DFT results

At the DFT-HSE06 level, rhombohedral K4MgSb2 (space group R-3m) shows a calculated band gap of 1.15 eV.
At the r²SCAN+rVV10 level, rhombohedral NaBiP2S6 (space group R3) shows a density of 3.44 g/cm³, an energy above competing phases of 21 meV/atom and a cohesive energy of 3.49 eV/atom.
In the lab, CNBr (Pmmn) shows a formation enthalpy of 33.58 kcal/mol (298 K). According to r²SCAN+rVV10, monoclinic C3N3Br3 (space group C2/c) has an energy of formation of 0.19 eV/atom.
In experiments on Sb2O3 (Fd-3m), the band gap is 4.2 eV (senarmontite). At the G0W0 with the Bethe-Salpeter equation (from r²SCAN) level, cubic Sb2O3 (remark: estimated for the indirect exciton, with the direct one at 4.72 eV) shows a calculated optical gap by G0W0 and the Bethe-Salpeter equation of 4.48 eV.
At the r²SCAN+rVV10 level, TlRhZrS4 (space group C2/c) shows a density of 5.79 g/cm³, an energy above competing phases of 106 meV/atom and a cohesive energy of 4.80 eV/atom.
According to r²SCAN+U+rVV10 fit to orders, mean field, rhombohedral CrCl3 has a mean-field Curie temperature by the fit to orders of 63 K.
According to r²SCAN+U, triclinic CoVO3 (space group P-1) has a largest atomic moment of 2.53 μB.
According to DFT-r2SCAN, trigonal NaFePdF6 (space group P312) has a density of 4.09 g/cm³, an energy above competing phases of 32 meV/atom and a cohesive energy of 3.97 eV/atom.
According to r²SCAN+U, monoclinic LiCoTiBr6 (space group C2) has a density of 4.06 g/cm³ and an energy above competing phases of 1 meV/atom.
According to DFT-HSE06, Pb2CdF6 (space group P-62m) has a calculated least direct gap of 4.27 eV, a density of 8.28 g/cm³ and an energy above competing phases of 57 meV/atom.
According to r²SCAN+rVV10, trigonal TlHg2SbTe4 (space group P-3m1) has a bulk modulus of 38 GPa.
At the r²SCAN+U level, CaCrF4 (space group I4/mcm) shows a largest atomic moment of 3.09 μB, a magnetisation of 0.60 T and a lead of parallel spins over the best other order of 0.0 meV per magnetic atom.